Compound; Space group; Case; Theory; Remark; Ionization potential [eV]
LiZnPO4; I-4; (100) surface, 9.5 Å film; r²SCAN; -; 8.03
RhBiSe(001) slab; No. 198; 9.4 Å thick; HSE; -; 4.84
Mg3Pb4Se7(100) slab; No. 12; 8.3 Å thick; HSE12; -; 5.52
LiGdO2(100) slab; No. 62; 11.3 Å thick; HSE; -; 6.67
Cd2OSe(110) slab; No. 36; 10.8 Å thick; GGA-PBEsol; doubtful: the cells may differ in a second way, such as a distortion that only some of them made, so their differences needn't come from the stated change; 5.57
In5AsSb4(100) slab; No. 82; 5.1 Å thick; GGA-PBEsol; -; 4.42
aluminium selenide(110) slab; No. 44; 14.5 Å thick; HSE03; -; 6.74
Ga3AlPSb3(11-20) slab; No. 156; 10.5 Å thick; r²SCAN; -; 4.96
Ga4N3As; Cm; (010) surface, 5.0 Å film; HSEsol; -; 5.87
Hf5SSe9; No. 8; two-dimensional (2D) nanosheet, 2L; vdW-DF; -; 5.71
InSbSe; -; two-dimensional (2D) nanosheet; SG4; doubtful; 5.06
Cd4ZnSTe4(100) slab; No. 44; 8.9 Å thick; vdW-DF3-opt1; doubtful: the cells may differ in a second way, such as a distortion that only some of them made, so their differences needn't come from the stated change; 5.35
AlSiP3(100) slab; No. 62; 8.8 Å thick; MS0; doubtful: the cells may differ in a second way, such as a distortion that only some of them made, so their differences needn't come from the stated change; 5.07
HfSn2S3Se3; -; neutral antisite tin on the sulfur sublattice (next to 3 Sn) in a sheet, cell size N_atoms = 27; TM; doubtful; 5.53
GeTe; P3m1; sheet, 1 layer; optB86b-vdW; doubtful; 5.47
ZrPt4S5Se5; No. 8; two-dimensional (2D) nanosheet, layer count 1; HSE06+D3(BJ); doubtful; 6.22
MgCd2SSe2(001) slab; No. 71; 11.7 Å thick; HSE; -; 5.92
Bi2Se2Te; No. 160; two-dimensional (2D) nanosheet, 3L; r²SCAN+rVV10; doubtful; 4.73
ZrPt2Se5Te; No. 8; two-dimensional (2D) nanosheet, 2L; HSE06+D3; doubtful; 5.34
beta-PbO2; P42/mnm; (100) surface, 5.0 Å film; r²SCAN; -; 8.05
Ba2CaF6(010) slab; No. 71; 5.9 Å thick; GGA-PBEsol; -; 7.91
PbBiO2F; P21/m; (010) surface, 7.7 Å film; HSE; -; 5.62
ScGaO3(001) slab; No. 15; 5.3 Å thick; HSE; -; 7.32
Fr2PtH2(100) slab; No. 139; 8.8 Å thick; r²SCAN+SOC; -; 1.75
Na2PtTe2; Cmc21; (010) surface, 11.4 Å film; GGA-PBEsol; -; 4.39
YSI; -; two-dimensional (2D) nanosheet; HSE; -; 7.32
Ba2MnB2O6(100) slab; No. 12; 12.5 Å thick; HISS; not the ground state; 4.41
LaFI2; -; substitutional bismuth impurity at the lanthanum site in a sheet, 1/9 substitution; GGA-PBEsol; -; 6.42
K2S2O5(010) slab; No. 11; 12.3 Å thick; DFT-LDA; -; 5.63
TlHgCl3; Pnma; (100) surface, 9.1 Å film; r²SCAN; -; 6.98
CaLa2ThN4; I4/mmm; (100) surface, 7.7 Å film; r²SCAN+D4; -; 2.85
InGa3PAs3(11-20) slab; No. 160; 10.1 Å thick; r²SCAN; -; 5.21